Computed values

crystal; symmetry; system; theory; result
NbPd₃(010); Pmmn; -; r2SCAN; work function 4.8 eV
Pb₁₈Ti₅WO₃₆; Cm; -; HSE06; theoretical band gap 1.1 eV
Cu12Ga; R-3; slab: large; r2SCAN; "adsorption energy of H by r2SCAN -0.36 eV; adsorption energy of S by r2SCAN -1.39 eV; adsorption energy of H less that of S by r2SCAN 1.02 eV"
GeB₃₁CN₃₁; R3m; -; r2SCAN; formation energy -1.2 eV per atom